NiRu2Y3 in P4/mmm, (101) facet, 9.6 Å film / vdW-DF2 / DOS within ~0.2 eV of EF: 0.661 states/eV per atom
CuSr2Ba in R-3m, (11-20) facet, 10.9 Å film / LDA / DOS within ~0.2 eV of EF: 1.264 states/eV per atom